{"formula": "Cd2SeS", "sg": "P-4m2, No. 115", "case": "2/2 superlattice", "xc": "Stillinger-Weber (force field)", "atomic volume [Å³/atom]": 26.2}
{"formula": "TaRuCo", "sg": "P63/mmc", "case": "-3% uniaxial strain along [0001]", "xc": "LDA", "N(E) within ~0.2 eV of E_F [states/eV per atom]": 0.653, "total energy per atom referenced to zero strain [meV/atom]": 16.37, "longitudinal stress in uniaxial tension (+) or compression (−) [GPa]": -13.63}
{"formula": "C49 TiSi2", "xc": "r2SCAN", "frequency of the lowest Γ-point optical mode (negative values denote imaginary frequencies) [cm-1]": 198.8}
{"formula": "Mg2RuInGa2", "sg": "C2/m, No. 12", "xc": "SevenNet-0 (machine-learned potential)", "θ_D from the mean sound velocity [K]": 222.0}
{"formula": "Nb5Fe", "sg": "P4/mmm, No. 123", "case": "(001)-plane biaxial strain: -0.8%", "xc": "MACE-MPA-0 (machine-learned potential)", "frequency of the lowest Γ-point optical mode (negative values denote imaginary frequencies) [cm-1]": 67.92}
{"formula": "BaSrMg4In2Ga2", "sg": "Amm2, No. 38", "xc": "PET-OMat-S (machine-learned potential)", "atomic volume [Å³/atom]": 27.5}
{"formula": "Mg3BN3", "sg": "P4/mmm, No. 123", "xc": "PBEsol", "polycrystalline shear modulus in the Voigt-Reuss-Hill approximation [GPa]": 50.91, "E_VRH [GPa]": 133.7, "elastic constant C11 [GPa]": 277.5, "elastic constant C12 [GPa]": 21.66, "elastic constant C13 [GPa]": 51.42}
{"formula": "CdZnSe2", "sg": "R3m, No. 160", "xc": "r2SCAN", "cell parameter a [angstrom]": 4.159, "lattice constant c [angstrom]": 20.61, "density [g/cm^3]": 5.419, "average nearest-neighbor distance [angstrom]": 2.504, "shortest Se–neighbor distance in the first coordination shell [angstrom]": 2.443, "maximum distance from Se to its first-shell neighbors [angstrom]": 2.646}
{"formula": "CuInTe2", "sg": "Pmn21", "experimental value": "CuInTe2 (chalcopyrite, I-42d): Debye temperature 195 K (calorimetric, 0 K value, low-temperature specific heat)", "xc": "PET-MAD-S 1.6 (machine-learned potential)", "θ_D from the mean sound velocity [K]": 181.0}
{"formula": "YPt2Pd", "sg": "P4/mmm", "xc": "PET-OMat-S (machine-learned potential)", "frequency of the lowest Γ-point optical mode (negative values denote imaginary frequencies) [cm-1]": 109.9}
{"formula": "CrRh3", "sg": "Pm-3m, No. 221", "xc": "rVV10", "magnetic moment [μB per atom]": 0.32}
{"formula": "CuAuS4Cl2", "sg": "C2, No. 5", "xc": "SevenNet-0+D3(BJ) (machine-learned potential)", "atomic volume [Å³/atom]": 23.2}
{"formula": "In2Al2PSb3", "sg": "R3m, No. 160", "xc": "AM05", "atomic volume [Å³/atom]": 30.0}
{"formula": "CdPO2Cl", "sg": "P2_1/m, No. 11", "xc": "r2SCAN", "atomic volume [Å³/atom]": 16.4}
{"formula": "Na2HfZr3N6", "sg": "Cm", "xc": "PBEsol", "formation energy per atom [eV atom⁻¹]": -1.49}
{"formula": "Sr2AlTaO6", "sg": "R-3, No. 148", "xc": "DD-r2SCANH", "calculated lowest direct band-gap energy E_dir [eV]": 6.304}
{"formula": "SrPt3Ga4", "sg": "P4/mmm, No. 123", "xc": "N12", "N(E) within ~0.2 eV of E_F [states/eV per atom]": 0.443}
{"formula": "Rb4AuCl3", "sg": "Pm-3m, No. 221", "xc": "EV93", "average high-frequency dielectric constant": 2.490, "long-wavelength refractive index n_∞ averaged over polarisation directions": 1.578, "double refraction (n_e − n_o)": 0.000}
{"formula": "ScPdCuGe2", "sg": "I-4m2, No. 119", "xc": "PBEsol", "remark": "without LO-TO splitting", "highest Γ-point phonon frequency [cm-1]": 307}
{"formula": "La3Ti3Al2C2", "sg": "Fmmm, No. 69", "xc": "PBEsol", "N(E) within ~0.4 eV of E_F [states/eV per atom]": 0.905, "polycrystalline shear modulus in the Voigt-Reuss-Hill approximation [GPa]": 49.25, "E_VRH [GPa]": 125.0, "highest phonon frequency at q = 0 for the cell used in the calculation [cm-1]": 515.9, "Poisson's ratio ν_H in the Hill approximation": 0.269, "longitudinal sound velocity v_l (polycrystalline) [km/s]": 5.451}
{"formula": "La2FeZnO6", "sg": "R-3", "case": "at 20 GPa", "xc": "PBEsol", "volume change [%]": -8.717}
{"formula": "Ti2V2Pt", "sg": "I4/mmm, No. 139", "xc": "PBEsol", "basal-plane ρλ [10⁻¹⁶ Ω m²]": 7.551, "c-axis resistivity–mean free path product [10⁻¹⁶ Ω m²]": 17.05, "Poisson's ratio ν_H in the Hill approximation": 0.352, "longitudinal sound velocity v_l (polycrystalline) [km/s]": 5.428, "polycrystalline transverse sound velocity [km/s]": 2.597, "θ_D from the mean sound velocity [K]": 357.1}
{"formula": "LiAl2NbO6", "sg": "R3, No. 146", "xc": "r2SCAN", "electron band mass [mₑ]": 2.50}
{"formula": "YZrAl", "sg": "P4/nmm", "xc": "optB88-vdW", "N(E) within ~0.2 eV of E_F [states/eV per atom]": 1.087}
{"formula": "Au2Zn", "sg": "C2/m, No. 12", "xc": "LDA", "N(E) within ~0.4 eV of E_F [states/eV per atom]": 0.261}
{"formula": "Ca2RhAgN", "sg": "P4/mmm", "xc": "PET-OMat-S (machine-learned potential)", "frequency of the lowest Γ-point optical mode (negative values denote imaginary frequencies) [cm-1]": 51.56}
{"formula": "W2RhCu", "sg": "I4/mmm, No. 139", "xc": "HSE06", "remark": "without LO-TO splitting", "highest Γ-point phonon frequency [cm-1]": 224}
{"formula": "Sr2Zn2Sb2O", "sg": "P6_3/mmc, No. 194", "xc": "PBEsol", "remark": "doubtful: two programs disagree under PBEsol", "average high-frequency dielectric constant": 11.74, "long-wavelength refractive index n_∞ averaged over polarisation directions": 3.427}
{"formula": "NiCu3Mg2", "sg": "P-3m1", "xc": "rev-vdW-DF2", "remark": "doubtful: it includes the strain energy of another functional's geometry", "formation energy per atom [eV atom⁻¹]": 0.14}
{"formula": "Tl3BiTe4", "sg": "I4/mmm, No. 139", "xc": "HSE06", "calculated energy gap [eV]": 0.00}
{"formula": "Sr2Mo4SiGe3C2", "sg": "I4mm, No. 107", "xc": "MACE-MPA-0 (machine-learned potential)", "compression modulus [GPa]": 128}
{"formula": "In3AlP3As", "sg": "Amm2, No. 38", "case": "(010)-plane biaxial strain: +1.2%", "xc": "r2SCAN", "remark": "doubtful", "average high-frequency dielectric constant": 9.497, "long-wavelength refractive index n_∞ averaged over polarisation directions": 3.082}